Compound  Symmetry  Case  Theory  Remark  Hole effective mass m_h* harmonically averaged over directions [m_e]
C6H4F4Br2N2  P-1  -  r2SCAN+D3(BJ)  doubtful  1.983
Mg2CdS2Te  Cmc21  -  DFT (r2SCAN)  doubtful  2.042
Sr2CdPBi  P21/m  -  DFT (r2SCAN)  -  0.097
CH6N4O4  P21/c  at 4 GPa  r2SCAN+D3(BJ)  doubtful  2.030